First-principles data

Within r²SCAN+D3(BJ), a (11-20)-oriented ordered Cd$_{0.8}$Hg$_{0.2}$S$_{0.8}$Se$_{0.2}$ surface (R3m) (film thickness 8.3 Å) is found to have a surface energy of 0.50 J/m2.
Within r2SCAN, the (10-10) surface of Ta2RuN3 (P-62m) (4.4 Å film) is found to have a surface energy of 3.36 J/m2.
Within r2SCAN, the (001) surface of TmS (Fm-3m) (5.5 Å film) is found to have a surface energy of 0.83 J/m2.
a (100)-oriented BaRuP surface (P4/nmm) (film thickness 4.0 Å) was studied in HSE06 (remark: doubtful: it includes the strain energy of another functional's geometry), where its surface energy equals 1.07 J/m2.
The (010) surface of CoPTe (Pca21) (17.4 Å film) was studied in PBEsol, where its surface energy equals 0.81 J/m2.
Within r²SCAN+rVV10, the (110) surface of PbPo (Fm-3m) (13.9 Å film) is found to have a surface energy of 0.39 J/m2.
Within optB88-vdW, a (110)-oriented magnesium boron nitride surface (P4/mmm) (film thickness 6.5 Å) (remark: doubtful: it includes the strain energy of another functional's geometry) is found to have a surface energy of 0.88 J/m2.
Within vdW-DF, the (101) surface of Li6S2Se (I4/mmm) (4.0 Å film) (remark: doubtful: it includes the strain energy of another functional's geometry) is found to have a surface energy of 0.55 J/m2.
Within MACE-MPA-0 (machine-learned potential), a (001)-oriented Co$_5$Ga$_6$ surface (Immm) (film thickness 18.0 Å) is found to have a surface energy of 1.46 J/m2.
Within r²SCAN+SOC, a (001)-oriented Ti$_3$MoIr surface (Cmcm) (film thickness 4.4 Å) (remark: doubtful: it includes the strain energy of another functional's geometry) is found to have a surface energy of 2.29 J/m2.
Within r2SCAN, a (110)-oriented MgGa$_2$ surface (I4/mmm) (film thickness 10.7 Å) is found to have a surface energy of 0.56 J/m2.
Within LAK, a (010)-oriented Mg$_3$S$_2$Se surface (Cc) (film thickness 18.3 Å) (remark: doubtful: it includes the strain energy of another functional's geometry) is found to have a surface energy of 0.64 J/m2.